Simulation summary

Q: What does r²SCAN give for S at the Σ11 (113)[1-10] symmetric tilt grain boundary in bcc Mo (A = 0.99 nm² per solute) (remark: only its sign was checked against measurements)?
A: The Δ(2γ_int) per solute atom in the Rice-Wang model, solute in the as-cleaved position (negative = embrittling) is -1.75 eV and the change in the Griffith work of interfacial separation due to the solute (solute left at the site where cleavage finds it) is -0.28 J/m2.